Cl adatom on Si-terminated TaSi2(10-12) by detailed balance with unit sticking on optB88-vdW//rev-vdW-DF2 (remark: the same calculation in rev-vdW-DF2 missed its lab check on binding energies) => log10(k_d/s⁻¹) for desorption at 200 °C -23.1, log10(k_d/s⁻¹) for desorption at 300 °C -16.5, log10(k_d/s⁻¹) for desorption at 400 °C -11.9
CH3NH2 adsorbate on the silicon-terminated (111) face of TiSi2 in the C54 structure by detailed balance with unit sticking on rev-vdW-DF2 (remark: this method missed its lab check on binding energies) => log10(k_d/s⁻¹) for desorption at 200 °C 8.8, log10(k_d/s⁻¹) for desorption at 300 °C 10.1, log10(k_d/s⁻¹) for desorption at 400 °C 11.1
amorphous In-Zn oxide (In:Zn = 2:1), O atom (bonded to 4 In and 1 Zn; to 3 In and 1 Zn without the defect; 2.88 Å from the defect) at an O vacancy holding one H (charge +1; as H on metal; the missing O was bonded to 3 In and 1 Zn; nearest metals Zn at 2.2 Å, In at 2.2 Å, In at 2.3 Å, In at 2.3 Å and Zn at 3.4 Å) by HSE06 on r2SCAN geometries (remark: such values missed their lab check; a learned potential made the glass) => C_Q(¹⁷O) -2.13 MHz
Ge(111), with one H on each top Ge atom, etch step (*Ge)3GeF + HF(g) → (*Ge)2GeF2 + *GeH (HF breaking the Ge-Ge back bond), 1.25 nm² cell by r2SCAN+rVV10 => Ge-F distance at the transition state (a bond that the reaction forms) 1.98 Å, Ge-H distance at the transition state (a bond that the reaction forms) 1.78 Å, scissile F–H bond length in the transition structure 1.17 Å, TS bond distance of the Ge–Ge bond cleaved in the reaction 3.02 Å, lower limit for the imaginary reaction-coordinate frequency of the activated complex 725 cm⁻¹
interstitial H2 in a-InGaZnO with In:Ga:Zn = 3:1:2, mean of void-adjacent sites by DD-PBE0 + transition-state theory with r2SCAN prefactors (remark: a learned potential made the glass; not checked against measurements) => log10 hop frequency per second over the lowest barrier taking H2 to one H bonded to a metal plus a hydroxyl, charge 0, 100 °C 4.9, log10 hop frequency per second over the lowest barrier taking H2 to one H bonded to a metal plus a hydroxyl, charge 0, 250 °C 6.9, log10 hop frequency per second over the lowest barrier taking H2 to one H bonded to a metal plus a hydroxyl, charge 0, 400 °C 7.9
a-Al2O3 (7.2 OH/nm²), tricarbonyl(trimethylenemethane)ruthenium adsorbed on a full inhibitor layer of butylphosphonic acid (bound by BuPO3H2 + OH* → PC4H10O3* + H2O; 5.4 per nm²), 10 Pa gas pressure, 1.11 nm² cell by transition-state theory on optB88-vdW//r2SCAN+rVV10 (remark: not checked against measurements; one patch of a glass that a learned potential made; the reference layer relaxed to a lower form; the slab has a lower form; with estimated vibrations) => log10 θ_eq of the intact molecule at 250 °C, neglecting reactions -7.3
Ti-substituted ZrO2 (monoclinic, P21/c) with a Ti cation fraction of 6.25%, lattice-matched to the polar phase's (111) plane under 0% biaxial strain, own minimum-energy orientation, cation disorder from a single Zr30Ti2O64 SQS by HSE06 on r2SCAN+rVV10 geometries (remark: not checked against measurements; the monoclinic phase is strongly distorted) => top of the occupied states relative to that of the polar orthorhombic Pca2_1 film, anion-aligned -0.22 eV, conduction band minimum relative to that of the polar Pca21 film (aligned at the anions) 0.17 eV
gas-phase reaction [AlMe2(NEtMe)]2 → 2 AlMe2(NEtMe) by a collision-limit estimate on CCSD(T)//PBE0-D3(BJ) (remark: not checked against measurements) => log10 of an upper bound on the high-pressure rate constant in s⁻¹ at 200 °C -3.6, log10 of an upper bound on the high-pressure rate constant in s⁻¹ at 300 °C 0.7, log10 of an upper bound on the high-pressure rate constant in s⁻¹ at 400 °C 3.6
amorphous SiO2 with 4.1 OH per nm², reaction O-H* + SiMe2(nOct)(NMe2) → O-SiMe2(nOct)* + HNMe2 (SiMe2(nOct)(NMe2) = (dimethylamino)dimethyl(octyl)silane), 2.90 nm² cell by rev-vdW-DF2//r2SCAN+rVV10 (remark: not checked against measurements; one patch of a glass that a learned potential made; the gaseous product is hardly bound there; the slab has a lower form) => reaction energy before product desorption, relative to the separated reactants -0.59 eV
rhodium monosilicide (space group P2_13), vacancy on the Si sublattice by LAK + defect scattering theory (remark: not checked against measurements; only the initial slope, as a whole at.% may add far less; may not be converged with the cell's size) => residual resistivity per atomic percent in the dilute limit 564 μΩ cm per at.%
overall reaction MoBr4(g) + 4 SiH3N(CH3)2(g) = MoSi2(s) + 4 CH3NCH2(g) + 2 SiBr2(g) + 8 H2(g) by ωB97M(2) with measured sublimation enthalpies and rev-vdW-DF2's formation energy of the solid (remark: the same calculation in ωB97M-V missed its lab check) => 298 K reaction enthalpy 3.93 eV
two-atom system of uncharged H and Sn in free space, lowest-energy electronic solution found, vs. two non-interacting atoms by scalar-relativistic Hartree-Fock (remark: not checked against measurements) => interaction energy at a separation of 0.6 Å 68.06 eV, interaction energy at a separation of 0.7 Å 41.94 eV, interaction energy at a separation of 0.8 Å 26.56 eV, interaction energy at a separation of 0.9 Å 16.79 eV, interaction energy at a separation of 1 Å 10.27 eV, interaction energy at a separation of 1.1 Å 5.778 eV
amorphous InGaZnO_x (In/Ga/Zn molar ratio 4/2/3), Ga atom (bonded to 4 O; 3.16 Å from the defect) at interstitial H (charge +1; as a hydroxyl; nearest metals In at 2.7 Å, Ga at 2.7 Å, In at 2.8 Å, In at 2.8 Å and Ga at 3.2 Å) by HSE06 on r2SCAN geometries (remark: such values missed their lab check; a learned potential made the glass) => C_Q(⁷¹Ga) 16.1 MHz
electron-attachment-induced cleavage of vapor-phase YCl2 into neutral YCl and the atomic chlorine anion by B2GP-PLYP-D3(BJ)//ωB97X-D3(BJ) (remark: not checked against measurements) => thermodynamic threshold energy at 0 K 1.43 eV
the aqueous equilibrium [Ni(C6H5N3)(H2O)5]²⁺ ⇌ [Ni(C6H4N3)(H2O)5]⁺ + H⁺, ligand, in any protonation state: benzotriazole by PBE0-D3(BJ)/SMD//B3LYP-D4 with 12 explicit outer waters (remark: the same calculation in ωB97M-V/SMD missed its lab check; the method's mean absolute error on like measurements is 2.2 log units) => pKa (25 °C) 0.9
gaseous TaCl, name: tantalum monochloride by PBE0-D3(BJ)//ωB97X-D3(BJ) (remark: not checked against measurements; a ground state's spin is unsure) => vertical EA 1.18 eV, adiabatic electron affinity (EA_a) 1.23 eV
bond scission of adsorbed CHCOH that gives CHCO* and H* on copper (111) by RPBE//rev-vdW-DF2 (remark: a much lower path may exist) => activation energy (E_a) relative to the adsorbed reactant state 1.24 eV, apparent activation energy relative to the gas-phase reactant 0.10 eV
fluorinated monoclinic HfO2(-111), with 18.3 F per nm², etch step *HfF5 + *O + HF(g) + H2O(g) → *HfF5-F + *O-H + H2O(g) (HF splitting its H-F bond over HfF5 and O, with H2O as the proton's relay), 1.31 nm² cell by rev-vdW-DF2//r2SCAN+rVV10 (remark: not checked against measurements; a barrierless path may exist; a higher saddle may lie on the way; other bonds change too; the saddle covers only a later part of the step; the saddle may be that of another motion; the surface is metastable, as it has a lower form) => energy barrier from the start of the reaction path 1.34 eV, relative energy of the transition state, with the separated reactants as zero -0.43 eV, overall barrier including desorption (largest rise from any state to a later one) 2.08 eV
amorphous InGaZnO_x (In/Ga/Zn molar ratio 5/1/3), O atom (bonded to 3 In; 3.67 Å from the defect) at interstitial H (charge -1; as H on metal; nearest metals Zn at 1.7 Å, Zn at 1.8 Å, Zn at 1.9 Å, In at 3.3 Å and In at 3.3 Å) by r2SCAN (remark: not checked against measurements; a learned potential made the glass; usually not the lowest form at this charge; without the cell's charged background, about 0.2 eV higher per unit of positive charge; with the core hole its sign may differ) => ΔE_B(O 1s, initial state) with respect to the pristine-film O average -0.34 eV, O 1s binding energy shift in the initial-state approximation, relative to the same atom without the defect -0.18 eV
gaseous SnMe3(NCO), name: (isocyanato)trimethyltin by binary-encounter-Bethe (BEB) theory on Hartree-Fock orbitals with an ωB97M-V threshold (remark: not checked against measurements) => total cross section for ionization by electron impact at 10 eV 0.0187 Å², total cross section for ionization by electron impact at 12 eV 0.389 Å², total cross section for ionization by electron impact at 15 eV 1.54 Å², total cross section for ionization by electron impact at 20 eV 4.98 Å², total cross section for ionization by electron impact at 30 eV 10.4 Å², total cross section for ionization by electron impact at 50 eV 15.0 Å²
single Mn atom on freestanding h-BN monolayer with a 21.8° tilt grain boundary of pentagon-heptagon (5-7) pairs containing N-N bonds by HSE06+rVV10 on r2SCAN+rVV10 geometries (remark: the same calculation in r2SCAN+rVV10 missed its lab check) => binding strength at the deepest site, measured from the isolated atom (positive if bound) 0.56 eV, saddle-point energy for permeation relative to the free atom 1.31 eV, most favourable site energy, adatom on the perfect sheet taken as zero -0.38 eV, E_TS for penetration vs. adatom on the pristine sheet 1.49 eV
N-decorated O vacancy near the interface of amorphous Al2O3 on amorphous InGaZn4O7, depth in a-InGaZn4O7 = 0.2 Å, relative to interface 2 by HISS (remark: one site in one model; a metastable level in HSE06; the glass itself may hold the carrier; the same calculation in HSE06 missed its lab check) => Fermi level above the amorphous InGaZn4O7 VBM at which charge states +2 and +1 have equal formation energy 3.19 eV
interstitial H in amorphous InGaZnO4, 168-atom sample no. 8 by r2SCAN + transition-state theory (remark: a learned potential made the glass; the activation energy is too high, to judge by measurements; corrected for the glass's own relaxation) => common logarithm of the defect's diffusion coefficient in cm² s⁻¹, charge state +1, 100 °C -18.9, common logarithm of the defect's diffusion coefficient in cm² s⁻¹, charge state +1, 200 °C -15.5, common logarithm of the defect's diffusion coefficient in cm² s⁻¹, charge state +1, 300 °C -13.2, common logarithm of the defect's diffusion coefficient in cm² s⁻¹, charge state +1, 400 °C -11.6
bond scission of adsorbed BHBr that gives BBr* and H* on molybdenum (321) by harmonic transition-state theory on r2SCAN+rVV10//rev-vdW-DF2 (remark: the same calculation in rev-vdW-DF2 missed its lab check on barriers; the barrier may be too low, as DFT didn't follow the whole path) => log10(k_1/s⁻¹), forward step, T = 200 °C 9.7, log10(k_1/s⁻¹), forward step, T = 300 °C 10.2, log10(k_1/s⁻¹), forward step, T = 400 °C 10.6, log10 k_b (s⁻¹ per site, unit coverages) at 300 °C 2.6